Compound  Symmetry  Case  experimental value  Functional  Remark  Result
Al₄Ba  I4/mmm  -  -  PBE  -  D(E) averaged from about 0.2 eV below to about 0.2 eV above EF 0.267 states/eV per atom
Sn₂Pb₂Au  Ccc2  biaxial ε∥ = +1%, (001) plane  -  rev-vdW-DF2  -  D(E) averaged from about 0.2 eV below to about 0.2 eV above EF 0.553 states/eV per atom; total energy per atom referenced to zero strain 0.632 meV atom⁻¹; ⟨σ∥⟩ (tension positive) 0.402 GPa
VHf₂S₆  C2/m  biaxial ε∥ = +1.2%, (010) plane  -  PBE+D3(BJ)  -  D(E) averaged from about 0.2 eV below to about 0.2 eV above EF 0.459 states/eV per atom; DOS spin polarization near EF 94.75 %; maximum atom-resolved spin moment 1.002 μB; total energy per atom referenced to zero strain 1.505 meV atom⁻¹; ⟨σ∥⟩ (tension positive) 1.133 GPa
TaNbN  P3m1  +1% uniaxial strain along [0001]  -  RPBE  -  D(E) averaged from about 0.2 eV below to about 0.2 eV above EF 0.390 states/eV per atom; mean magnitude of the group velocity on the Fermi surface 6.297 10⁵ m/s
ReMoTe₄  P6̄m2  -  -  optB88-vdW  -  D(E) averaged from about 0.2 eV below to about 0.2 eV above EF 0.648 states/eV per atom
Ga₂Ni₂Ce  I4/mmm  -  -  PW91  -  D(E) averaged from about 0.2 eV below to about 0.2 eV above EF 1.793 states/eV per atom; DOS spin polarization near EF 26.24 %
NiCoFe₂  P3m1  -  -  revTPSS  -  D(E) averaged from about 0.2 eV below to about 0.2 eV above EF 1.772 states/eV per atom; mean magnitude of the group velocity on the Fermi surface 2.120 10⁵ m/s
CdI2-type platinum(IV) selenide  -  biaxial ε∥ = -2%, (0001) plane  -  vdW-DF-cx  -  D(E) averaged from about 0.2 eV below to about 0.2 eV above EF 0.241 states/eV per atom; mean magnitude of the group velocity on the Fermi surface 4.316 10⁵ m/s; total energy per atom referenced to zero strain 9.368 meV atom⁻¹; ⟨σ∥⟩ (tension positive) -3.721 GPa
MoKAsCl₂  P6̄m2  -  -  r2SCAN  -  D(E) averaged from about 0.2 eV below to about 0.2 eV above EF 0.185 states/eV per atom; DOS spin polarization near EF -7.84 %; maximum atom-resolved spin moment 1.631 μB
breithauptite (nickel monoantimonide)  -  ε_biax = +1.5% in the (0001) plane, all other strains zero  -  PBE  -  D(E) averaged from about 0.2 eV below to about 0.2 eV above EF 0.618 states/eV per atom; mean magnitude of the group velocity on the Fermi surface 5.914 10⁵ m/s; total energy per atom referenced to zero strain 6.200 meV atom⁻¹; ⟨σ∥⟩ (tension positive) 3.512 GPa
Al₂RuBiO₆  R3  keeping the BiRuFe₂O₆ lattice  -  r2SCAN  -  D(E) averaged from about 0.2 eV below to about 0.2 eV above EF 0.423 states/eV per atom; DOS spin polarization near EF -100 %; maximum atom-resolved spin moment 0.823 μB
PtHf₄Si₃  Pm  -  -  PBEsol  -  D(E) averaged from about 0.2 eV below to about 0.2 eV above EF 0.585 states/eV per atom
Be2TaVC2  P-6m2  -  -  PBEsol  -  D(E) averaged from about 0.2 eV below to about 0.2 eV above EF 0.467 states/eV per atom
ordered Ni₂Ge₀.₅Si₀.₅  P6̄m2  -  -  r2SCAN  -  D(E) averaged from about 0.2 eV below to about 0.2 eV above EF 0.563 states/eV per atom
MoTi₃ZrN₅  R3m  biaxial ε∥ = -0.8%, (0001) plane  -  PBEsol  -  D(E) averaged from about 0.2 eV below to about 0.2 eV above EF 0.370 states/eV per atom; total energy per atom referenced to zero strain 2.019 meV atom⁻¹; ⟨σ∥⟩ (tension positive) -4.049 GPa
hexagonal lutetium disilicide  -  biaxial ε∥ = +1%, (0001) plane  -  PBE+D3  -  D(E) averaged from about 0.2 eV below to about 0.2 eV above EF 0.526 states/eV per atom; mean magnitude of the group velocity on the Fermi surface 7.085 10⁵ m/s; total energy per atom referenced to zero strain 1.447 meV atom⁻¹; ⟨σ∥⟩ (tension positive) 1.823 GPa
Cu₂AgCo  R3m  -  -  PBEsol  -  D(E) averaged from about 0.2 eV below to about 0.2 eV above EF 0.715 states/eV per atom; mean magnitude of the group velocity on the Fermi surface 4.102 10⁵ m/s; DOS spin polarization near EF -56.60 %; maximum atom-resolved spin moment 1.664 μB; intraband plasma frequency ωp (isotropic average) 6.616 eV; unscreened plasma energy in the basal plane 6.725 eV
rock-salt indium(II) telluride  -  at 0.5 GPa  -  WC  -  D(E) averaged from about 0.2 eV below to about 0.2 eV above EF 0.480 states/eV per atom; mean magnitude of the group velocity on the Fermi surface 9.761 10⁵ m/s
Sn₂CuAuNi₄  R3̄m  -  -  PBE  -  D(E) averaged from about 0.2 eV below to about 0.2 eV above EF 0.541 states/eV per atom
L12 Ni3Mn  Pm-3m  -  ordered moment = 3.18 μB (Cu3Au type, ordered, for Mn, 298 K, neutron diffraction)  PBE  -  D(E) averaged from about 0.2 eV below to about 0.2 eV above EF 1.060 states/eV per atom; DOS spin polarization near EF 10.83 %; maximum atom-resolved spin moment 3.032 μB
ordered Ta₀.₂₅Nb₀.₇₅Bi  Pmm2  under uniaxial strain of +2% in the [001] direction  -  PBEsol  doubtful  D(E) averaged from about 0.2 eV below to about 0.2 eV above EF 0.318 states/eV per atom
InBSb₂  Cm  -  -  PBE  -  D(E) averaged from about 0.2 eV below to about 0.2 eV above EF 0.446 states/eV per atom
Mn2CoNi  P2/m  -  -  r2SCAN  -  D(E) averaged from about 0.2 eV below to about 0.2 eV above EF 1.520 states/eV per atom; mean magnitude of the group velocity on the Fermi surface 2.654 10⁵ m/s
AgRbF₃  Pm3̄m  under uniaxial strain of +0.5% in the [111] direction  -  WC  -  D(E) averaged from about 0.2 eV below to about 0.2 eV above EF 0.257 states/eV per atom
Sn₂NiCuAg₄  Pm  biaxial ε∥ = -1.2%, (001) plane  -  PBE  -  D(E) averaged from about 0.2 eV below to about 0.2 eV above EF 0.393 states/eV per atom; total energy per atom referenced to zero strain 1.346 meV atom⁻¹; ⟨σ∥⟩ (tension positive) -0.981 GPa
RuCoNiSi6  P3m1  -2.25% uniaxial strain along [0001], other dimensions held  -  PBE  -  D(E) averaged from about 0.2 eV below to about 0.2 eV above EF 0.357 states/eV per atom; stress along the uniaxial loading direction (positive for tension) -6.312 GPa
SnPF  P6̄m2  -  -  WC  -  D(E) averaged from about 0.2 eV below to about 0.2 eV above EF 0.357 states/eV per atom; mean magnitude of the group velocity on the Fermi surface 7.355 10⁵ m/s
Co2RhPt  P3m1  on the lattice of Ru2RhPt  -  PBEsol  -  D(E) averaged from about 0.2 eV below to about 0.2 eV above EF 1.213 states/eV per atom; DOS spin polarization near EF -35.55 %; maximum atom-resolved spin moment 2.012 μB
Au2Cu  P-3m1  +1.5% biaxial strain in the (0001) plane  -  r2SCAN+D4  -  D(E) averaged from about 0.2 eV below to about 0.2 eV above EF 0.273 states/eV per atom; mean magnitude of the group velocity on the Fermi surface 11.98 10⁵ m/s
Sr2HfMnO6  P4/mmm  +2.4% biaxial strain in the (001) plane, other dimensions held  -  RPBE  not the ground state; doubtful  D(E) averaged from about 0.2 eV below to about 0.2 eV above EF 0.215 states/eV per atom; DOS spin polarization near EF 72.05 %
PdPt₃GeSi₃  Pm  biaxial ε∥ = -0.8%, (001) plane  -  PBE  -  D(E) averaged from about 0.2 eV below to about 0.2 eV above EF 0.275 states/eV per atom; total energy per atom referenced to zero strain 1.544 meV atom⁻¹; ⟨σ∥⟩ (tension positive) -1.833 GPa
PtMg₂Li  Fm3̄m  biaxial ε∥ = +2%, (111) plane  -  PBE  -  D(E) averaged from about 0.2 eV below to about 0.2 eV above EF 0.372 states/eV per atom; mean magnitude of the group velocity on the Fermi surface 8.113 10⁵ m/s; total energy per atom referenced to zero strain 6.450 meV atom⁻¹; ⟨σ∥⟩ (tension positive) 3.063 GPa